Simulation summary

Compound	System	Theory	Remark	Result
theta-Al2O3	O vacancy adjacent to the Al vacancy, charge +1, spin 1, on the Al site with 4 O at a mean 1.77 Å and the O site with 3 Al at a mean 1.83 Å, about C1 symmetry, nucleus: O with 4 Al at 1.80 to 2.03 Å, 2.63 Å from the atom with the most spin	DFT-HSE06	-	a_iso(¹⁷O) -3.36 MHz; anisotropic ¹⁷O hyperfine coupling constant b (A∥ = a + 2b) -2.74 MHz; ¹⁷O quadrupole coupling constant -0.94 MHz; η_Q 0.64; integrated spin magnetization in the atom's Voronoi volume 0.028 electrons; site-projected net spin of s character (PAW sphere) 0.001 electrons
SiMe3(OH) adsorbed on a free monolayer of MoS2	0.72 intact molecules per nm²	r2SCAN+rVV10	-	total Bader charge summed over the adsorbate atoms, net of nuclear charge 0.00 e; vacuum-level change caused by the adsorbate -0.25 eV
gaseous BCl2(Me-amd)⁺	doublet, cation of: dichloro(N,N'-dimethylacetamidinato)borane	ωB97X-D3(BJ)	-	B(center)–Cl(ligand) distance 1.771 Å; B(center)–N(ligand) distance 1.625 Å; Cl-B-Cl bond angle 120 °; θ_Cl-B-N 113 °; N-B-N bond angle 77 °
gaseous Hf(OMe)3(SMe)	name: (methanethiolato)trimethoxohafnium	ωB97M-V without VV10//ωB97X-D3(BJ)	-	dipole moment 2.64 D
Ru(0001) slab with an ordered (2×2) overlayer of O adatoms in threefold hcp positions (¼ monolayer)	P atom (in ClP; bonded to Cl, and to O and 2 Ru of the surface) of reacted PCl3 (split into ClP (on O and Ru) and 2 × Cl (on Ru)), coverage 0.99 × 10¹⁴ cm⁻²	RPBE ΔSCF on r2SCAN+rVV10 geometries	not checked against measurements; other products may be lower	ΔBE(P 2p3/2) vs. P bonded to 3 Cl in gas-phase PCl3, after adding the work function Φ of the adsorbate-free surface -4.18 eV
rearranged OH-terminated amorphous InGaZnO4 with 5.2 OH/nm² replaced by Cl	reaction OH(surface) + 1/2 Cl2(g) → Cl(surface) + 1/2 O2(g) + 1/2 H2(g), 1.16 nm^2 surface supercell	RPBE//r2SCAN+rVV10	not checked against measurements; a rebuilt layer, which a real surface needn't reach; one patch of a glass that a learned potential made	cumulative average reaction energy up to this coverage, starting from zero 1.00 eV
HF-mediated Si–O bond cleavage of Si(OH)F2-OH in water	plus 3 explicit H2O, etchant conc. 1 M, proceeding associatively	LC-ωPBE-D3(BJ)/SMD//B3LYP-D4	this method missed its lab check	Δ‡G at 25 °C (greatest increase from the reactants or any preceding local minimum) 34.7 kJ/mol; per-bond log10 TST rate (rate in s⁻¹) for 1 M etchant at T = 25 °C 6.7
cyclo[CCCHCHCHCH] adsorbed on Mo/N-terminated β-Mo2N(001)	-	rev-vdW-DF2	-	q_Bader(ads) -1.07 e; work function change upon adsorption at one adsorbate per 1.08 nm² -0.01 eV; harmonic ν_max of the adsorbate 3084 1/cm